Compound & Symmetry & System & Theory & Total density-of-states effective mass at room temperature [mₑ] & Effective DOS at room temperature [×10¹⁹ per cm³] & Modelled thermopower at room temperature for a carrier density of 1 × 10¹⁸ cm⁻³ [uV/K] & Calculated maximum power factor S²σ at room temperature [μW/(cm K²)] & High-frequency relative permittivity & Static dielectric constant \\
\hline
β-GaSe & P63/mmc & holes & PBEsol on HSE06 bands with spin–orbit coupling & 0.65 & 1.3 & 400 & 7.2 & 6.60 & 8.7 \\